Simulation summary

[MACE-MPA-0 (machine-learned potential)] tetragonal P1 Pt5 Ti1 (P4/mmm), [110]–[001] shear strain: +1.5%: lowest optical phonon at the zone centre (negative if imaginary) = 71.12 cm⁻¹